Computed values

Calculations on the (110) surface of WPd8 (I4/mmm) (11.6 Å film) with r2SCAN yield a WF of 4.77 eV.

Calculations on the (10-10) surface plane of HfMoSi (P-62m) (6.1 Å thick film) with r²SCAN+SOC (remark: doubtful: it includes the strain energy of another functional's geometry) yield a specific surface energy of 2.54 J/m².

With HSE12s, we obtain for a neutral Fe-on-Pt antisite (next to 6 Fe, 2 Ni and 4 Pt) in Fe5Pt6Ni (Cmmm) (36-atom cell) a density of states within about 0.4 eV of the Fermi energy of 0.269 states/eV per atom, a DOS spin polarization near EF of -31.26 %, a M_tot per cell of 64.89 μB and a maximum spin magnetic moment on a single atom of 3.770 μB.

With HSE06, we obtain for the (101) surface of Ta2Al (I4/mcm) (9.9 Å film) a WF of 4.18 eV.

Calculations on a La-on-Sr substitution (La_{Sr}) in SrTiVO5 (C2/c) (1/4 substitution) with r2SCAN yield a density of states within about 0.4 eV of the Fermi energy of 0.215 states/eV per atom, a DOS spin polarization near EF of 90.29 %, a M_tot per cell of 5 μB and a maximum spin magnetic moment on a single atom of 0.867 μB.

Calculations on the (11-20) surface plane of Ta2V2CN3 (P3m1) (7.8 Å thick film) with HSE06 yield a density of states within about 0.2 eV of the Fermi energy of 0.270 states/eV per atom.

With r2SCAN, we obtain for a neutral Ga antisite on the Cu site (Ga_{Cu}) in 2H delafossite CuGaO2 (32 atoms per supercell, pure elements as reference) an E_f of 0.44 eV.

With HSEsol, we obtain for a neutral Te-site vacancy (V_{Te}) (next to 3 In) in a sheet of InSbSeTe2 (periodic cell with 35 atoms) (remark: doubtful) a CBM depth below vacuum of 4.42 eV.